α-PbO2-structured TiO2 with 1 Ti replaced by Lu and 1 O replaced by F in a cell of 16 formula units, most favorable arrangement found, P1 symmetry, no external stress by r²SCAN+rVV10 (remark: not checked against measurements; the α-PbO2-type cell's phonons weren't tested) => shortest lattice constant 4.571 Å, middle lattice constant 4.922 Å, longest lattice constant 5.514 Å, volume per formula unit 31.01 Å³, largest displacement from an ideal site 0.26 Å
ilmenite-type RbNbO3, stress-free, space group R-3 by r²SCAN+rVV10 (remark: not checked against measurements; the ilmenite-type cell's phonons weren't tested) => shortest lattice constant 5.485 Å, middle lattice constant 5.485 Å, longest lattice constant 18.462 Å, volume per formula unit 80.17 Å³, largest displacement from an ideal site 0.40 Å
16-formula-unit cell of α-PbO2-phase TiO2 containing 2 Sc and 1 Mo in place of Ti atoms, most favorable arrangement found, P1 symmetry, no external stress by r²SCAN+rVV10 (remark: not checked against measurements; the α-PbO2-type cell's phonons weren't tested) => shortest lattice constant 4.575 Å, middle lattice constant 4.935 Å, longest lattice constant 5.536 Å, volume per formula unit 31.25 Å³, largest displacement from an ideal site 0.22 Å
defective TiO2 (structure type α-PbO2) with 1 O missing and 1 Ti substituted by Sr in 12 f.u., most favorable arrangement found, P1 symmetry, no external stress by r²SCAN+rVV10 (remark: not checked against measurements; the α-PbO2-type cell is partly reconstructed; the α-PbO2-type cell's phonons weren't tested) => shortest lattice constant 4.749 Å, middle lattice constant 4.885 Å, longest lattice constant 5.470 Å, volume per formula unit 31.67 Å³, largest displacement from an ideal site 1.03 Å